A-type Y2O3 (P-3m1), (0001) surface, 11.8 Å film; MACE-MPA-0 (machine-learned potential); E_surf: 0.76 J m⁻² [lab value: Y2O3 (cubic, Ia-3): mean surface energy 1.66 J/m² (surface enthalpy)]